Cr3Si-type V3Ni, -2% uniaxial strain along [111]
functional: MEAM (force field)
energy relative to the unstrained structure: 1.336 meV per atom
uniaxial tensile stress (negative in compression): -1.559 GPa

Sr3Ga2Cu2O5Se2 in I4/mmm, #139, -0.5% uniaxial strain along [100]
functional: BEEF-vdW
energy relative to the unstrained structure: 0.087 meV per atom
uniaxial tensile stress (negative in compression): -0.349 GPa

Pd7In in I4/mmm, -3% uniaxial strain along [001]
functional: r²SCAN
remark: doubtful
energy relative to the unstrained structure: 3.056 meV per atom

SmScSi in I4/mmm, #139, -2.4% biaxial strain in the (100) plane
functional: SevenNet-l3i5 (machine-learned potential)
energy relative to the unstrained structure: 8.685 meV per atom
average in-plane stress (σxx + σyy)/2 (tensile > 0): -2.507 GPa